DFT results

## CdHg2SeS2 (Cmc21)
r2SCAN+rVV10 results
crystal density: 6.86 g cm⁻³
energy relative to competing phases: 43 meV atom⁻¹
cohesive energy: 2.33 eV per atom